First-principles data

With r2SCAN+rVV10+SOC, we obtain for an Al_Cd center in Cs2Cd2AsBi in P4mm, No. 99 (1 in 8) a ΔE_sub of 0.42 eV.

With HSE, we obtain for a Mg_Ba center in Ba2LaTaO6 in R-3, No. 148 (1 in 6) a ΔE_sub of 2.05 eV.

With HSE, we obtain for Cd substituting for Al (site 4 of 4) in GaAl7As8 in Amm2 (1 in 21) (remark: doubtful) a ΔE_sub of 2.00 eV.

With HSE, we obtain for Y substituting for Ca (site 2 of 3) in SrCa6Mg2 in P4/mmm (1 in 24) a ΔE_sub of 0.38 eV.

With GGA-PBEsol, we obtain for a Si_Al center in Cu9GaAl2 in P4/mmm, No. 123 (1 in 8) a ΔE_sub of 0.41 eV.

With MACE-MPA-0 (machine-learned potential), we obtain for a La_Y center (8-fold site) in Y3TaO7 in Cmcm, No. 63 (1 in 12) a ΔE_sub of -0.32 eV.

Calculations on an Y_Nb center in NbW2 in Fd-3m, No. 227 (1 in 8) with r²SCAN yield a ΔE_sub of 0.00 eV.

With rVV10, we obtain for a La_Zr center in ZrWMo2S8 in P3m1, No. 156 (1 in 4) a ΔE_sub of 2.15 eV.

Calculations on an I_Se center in MgIn2Se4 (magnesium indium selenide) in I-4, No. 82 (1 in 20) with DFT-LDA yield a ΔE_sub of 0.61 eV.

With HSE, we obtain for a Te_Mo center in molybdic oxide-II in P21/m, No. 11 (1 in 8) (remark: doubtful: it includes the strain energy of another functional's geometry) a ΔE_sub of 5.79 eV.

With PET-OMat-S (machine-learned potential), we obtain for Ta substituting for Hf in a sheet of HfTiS4 (1 in 6) a ΔE_sub of 1.49 eV.

Calculations on Hf substituting for Nb (15-fold site) in Nb4Cu3 in Cmmm (1 in 16) with optPBE-vdW (remark: doubtful: it includes the strain energy of another functional's geometry) yield a ΔE_sub of -0.42 eV.

Calculations on a S_Se center (site 2 of 3) in Tl2GeSe3 in P-1, No. 2 (1 in 18) with DFT-LDA (remark: doubtful: it includes the strain energy of another functional's geometry) yield a ΔE_sub of -0.27 eV.

With HSE, we obtain for Pb substituting for Cu in CuHg2InS4 in Pmn21 (1 in 4) (remark: doubtful: it includes the strain energy of another functional's geometry) a ΔE_sub of 1.53 eV.

With r2SCAN+D3(BJ)-ATM, we obtain for an I_Te center (site 3 of 4) in Mo3VS4Te4 in Pm, No. 6 (1 in 8) a ΔE_sub of 0.75 eV.

With OFR2, we obtain for a Ni_Pt center (site 4 of 4) in V2Pt9Au in P4/mmm, No. 123 (1 in 18) (remark: doubtful: it includes the strain energy of another functional's geometry) a ΔE_sub of 0.20 eV.

With r2SCAN+D3(BJ), we obtain for a Hf_Cu center in orthorhombic SrCuO2 (1 in 8) (remark: doubtful: it includes the strain energy of another functional's geometry) a ΔE_sub of -5.02 eV.

With AM05, we obtain for an Ag_Rh center in ScRh2Si2 in I4/mmm, No. 139 (1 in 10) (remark: doubtful: it includes the strain energy of another functional's geometry) a ΔE_sub of 2.35 eV.

Calculations on As substituting for S in KScS2 in R-3m (1 in 14) with r²SCAN yield a ΔE_sub of 3.51 eV.

With GGA-PBEsol, we obtain for an Al_Ge center (next to 2 C and 2 Ge) in Ge4SiC in I-4m2, No. 119 (1 in 20) a ΔE_sub of -0.64 eV.

Calculations on a Fe_Ni center in LaIr3Ni2 in P6/mmm, No. 191 (1 in 12) with r2SCAN+rVV10 yield a ΔE_sub of 0.29 eV.

Calculations on Mo substituting for Ir in fcc Ir in Fm-3m (1 in 27) with r²SCAN yield a ΔE_sub of -1.59 eV.

With DFT-LDA, we obtain for an In_Ti center in TiCoSi in P-62m, No. 189 (1 in 9) (remark: doubtful: it includes the strain energy of another functional's geometry) a ΔE_sub of 2.91 eV.

With r²SCAN, we obtain for an Au_Cu center (site 5 of 5) in NiCu8Al3 in C2, No. 5 (1 in 32) a ΔE_sub of 0.00 eV.

With r²SCAN, we obtain for a Sn_Al center (site 3 of 3) in GaAlAs2 in P3m1, No. 156 (1 in 9) a ΔE_sub of 1.98 eV.

With optB88-vdW, we obtain for an Au_Ga center (4-fold site) in Sr2ZnGa3Al4 in P-4m2, No. 115 (1 in 12) (remark: doubtful: it includes the strain energy of another functional's geometry) a ΔE_sub of -0.74 eV.

Calculations on a Ge_In center (site 2 of 2) in In2Al3BAs6 in Cm, No. 8 (1 in 6) with PBEsol+D3(BJ) (remark: doubtful: it includes the strain energy of another functional's geometry) yield a ΔE_sub of 0.73 eV.

With rVV10, we obtain for a Lu_Ti center in TiS3 (titanium trisulfide) in P21/m, No. 11 (1 in 8) a ΔE_sub of -0.25 eV.

Calculations on a Ga_Co center in melilite Sr2CoGe2O7 (1 in 4) with SOGGA (remark: doubtful: it includes the strain energy of another functional's geometry) yield a ΔE_sub of -1.76 eV.

Calculations on a Be_Ge center in D019 Mn3Ge (1 in 6) with GGA-PBEsol yield a ΔE_sub of 0.78 eV.

Calculations on a Cr_Ti center in ramsdellite titania in Pnma, No. 62 (1 in 8) with HSE yield a ΔE_sub of 4.20 eV.

With r2SCAN-L, we obtain for Pd substituting for Au in Y2Au in Pnma (1 in 8) (remark: doubtful: it includes the strain energy of another functional's geometry) a ΔE_sub of 0.14 eV.